Compound  System  Functional  Remark  Interlayer relaxation between cation layers 1 and 2 relative to the bulk (numbered from the surface, averaged over both faces) [%]  Interlayer relaxation between cation layers 2 and 3 relative to the bulk (numbered from the surface, averaged over both faces) [%]
freestanding (111)-oriented monoclinic HfO2 (P21/c) thin film with a thickness of 5 cation layers  with 3 adsorbed HCl per face in a 49 Å² surface unit cell  r2SCAN+rVV10  not checked against measurements  0.6  0.4